Computed values

Compound & Space group & Case & Theory & Result \\
\hline
HfTa$_2$AlC$_2$ (hafnium tantalum aluminum carbide) & P6$_3$/mmc & - & PBEsol & density of states within about 0.4 eV of the Fermi level 0.273 states/eV per atom; shear modulus (Hill average) 149.8 GPa; Young's modulus (Hill average) 364.7 GPa; elastic constant C11 408.2 GPa; elastic constant C12 114.4 GPa; elastic constant C13 132.5 GPa \\
TiNbZn4 & F-43m & neutral Zn vacancy, 24-atom cell & GAM & density of states within about 0.4 eV of the Fermi level 1.038 states/eV per atom \\
Ag-In-Bi compound Ag$_2$In$_3$Bi & Fmm2 & - & HSE12s & density of states within about 0.4 eV of the Fermi level 0.368 states/eV per atom \\
CoPtGeSi & Pmc2$_1$ & Ni-for-Co substitution, 1 in every 8 substituted & PBEsol & density of states within about 0.4 eV of the Fermi level 0.286 states/eV per atom \\
TaIrSi (tantalum iridium silicide) & Pnma & Sc-for-Ta substitution, 1 in every 8 substituted & HSE06 & density of states within about 0.4 eV of the Fermi level 0.243 states/eV per atom \\
Pd$_3$Ni$_3$Ag$_2$AuIn$_6$ & R3 & - & r²SCAN-L & density of states within about 0.4 eV of the Fermi level 0.490 states/eV per atom \\
Ta-Nb-Mo compound TaNbMo$_{12}$ & R$\bar{3}$ & - & HSE06 & density of states within about 0.4 eV of the Fermi level 0.412 states/eV per atom \\
Sr$_9$CaSi$_6$ (strontium calcium silicide) & C2/m & Ba-for-Sr substitution (4-fold site), 1 in every 18 substituted & r²SCAN & density of states within about 0.4 eV of the Fermi level 0.424 states/eV per atom \\
SiTe & R$\bar{3}$m & Ni-for-Si substitution, 1 in every 14 substituted & optB86b-vdW & density of states within about 0.4 eV of the Fermi level 0.303 states/eV per atom \\
Ba-Pd-Ag compound Ba$_3$Pd$_7$Ag$_2$ & C2/m & - & HSE06 & density of states within about 0.4 eV of the Fermi level 0.171 states/eV per atom \\
Sc2Rh4ZnAgB & I4mm & - & HSE06 & density of states within about 0.4 eV of the Fermi level 0.166 states/eV per atom; shear modulus (Hill average) 55.35 GPa; Young's modulus (Hill average) 149.2 GPa; highest zone-centre vibration of the computed cell 605.7 cm⁻¹; energy of mixing from Sc2Rh4Zn2B and Sc2Rh4Ag2B in the I4/mmm structure -12.19 meV/atom; Poisson's ratio (Hill average) 0.348 \\
Ga2Al3N3P2 & R3m & - & PBEsol & density of states within about 0.4 eV of the Fermi level 0.103 states/eV per atom \\
fluorite-type CoSi$_2$ & Fm$\bar{3}$m & - & WC & density of states within about 0.4 eV of the Fermi level 0.370 states/eV per atom \\
β-Nb$_2$C & - & Cd-for-Nb substitution, 1 in every 18 substituted & r²SCAN & density of states within about 0.4 eV of the Fermi level 0.455 states/eV per atom \\
Hf-Ni-Zn compound HfNi$_3$Zn$_2$ & P$\bar{3}$m1 & - & PBEsol & density of states within about 0.4 eV of the Fermi level 0.592 states/eV per atom \\
L21 TiNi$_2$Sn & - & Ta-for-Ti substitution, 1 in every 8 substituted & optPBE-vdW & density of states within about 0.4 eV of the Fermi level 0.659 states/eV per atom \\
NbPtB (niobium platinum boride) & Cmcm & C-for-B substitution, 1 in every 10 substituted & HSE06 & density of states within about 0.4 eV of the Fermi level 0.297 states/eV per atom \\
Mg$_2$BiO$_4$ (magnesium bismuth oxide) & I4$_1$/amd & neutral vacant O site, 28-atom host supercell & HISS & density of states within about 0.4 eV of the Fermi level 0.169 states/eV per atom \\
ZrMoCN & P3 & neutral vacant Mo site (6-fold site), 36-atom host supercell & r²SCAN & density of states within about 0.4 eV of the Fermi level 0.351 states/eV per atom \\
RuN2 & Pnnm & Zn substituting for Ru, 1 in 8 & MS-PBEl & density of states within about 0.4 eV of the Fermi level 0.326 states/eV per atom \\
WMo$_4$N$_5$ (tungsten molybdenum nitride) & P$\bar{6}$m2 & C-for-N substitution (site 3 of 3), 1 in every 20 substituted & HSE06 & density of states within about 0.4 eV of the Fermi level 0.437 states/eV per atom \\
SrMg6Ge2 & P4/mmm & Zn substituting for Ge, 1 in 8 & HSE06 & density of states within about 0.4 eV of the Fermi level 0.283 states/eV per atom \\
D022 NbPd3 & I4/mmm & Cd substituting for Nb, 1 in 9 & HSE06 & density of states within about 0.4 eV of the Fermi level 0.347 states/eV per atom \\
Ta-W compound Ta$_{15}$W & Pm$\bar{3}$m & - & r²SCAN & density of states within about 0.4 eV of the Fermi level 1.203 states/eV per atom \\
Mo2Ir3B5 & Imm2 & - & MS1 & density of states within about 0.4 eV of the Fermi level 0.337 states/eV per atom \\
Ti$_5$Ge$_3$ (titanium germanide) & P$\bar{3}$1m & Bi-for-Ge substitution, 1 in every 18 substituted & AM05 & density of states within about 0.4 eV of the Fermi level 0.798 states/eV per atom \\
W$_3$SiO$_8$ & Immm & - & r²SCAN+rVV10 & density of states within about 0.4 eV of the Fermi level 0.294 states/eV per atom \\
Mg4Ta3TiN8 & R-3m & - & AM05 & density of states within about 0.4 eV of the Fermi level 0.274 states/eV per atom \\
Sc3Ni4Ge2Si2 & Immm & Cu substituting for Ni, 25% Cu & optB88-vdW & density of states within about 0.4 eV of the Fermi level 0.511 states/eV per atom \\
FeCoPd$_2$Mn$_2$Ni$_2$ & P2/m & - & r²SCAN & density of states within about 0.4 eV of the Fermi level 0.748 states/eV per atom; spin polarisation near the Fermi level -39.65 %; largest spin moment on one atom 3.500 μB \\
Ti$_3$Nb$_3$Ge$_4$ (titanium niobium germanide) & C2 & Si-for-Ge substitution (site 1 of 3), 1 in every 12 substituted & HSEsol & density of states within about 0.4 eV of the Fermi level 0.285 states/eV per atom \\
Pt-Ni-Al compound Pt$_2$NiAl$_3$ & R3m & - & HLE17 & density of states within about 0.4 eV of the Fermi level 0.449 states/eV per atom \\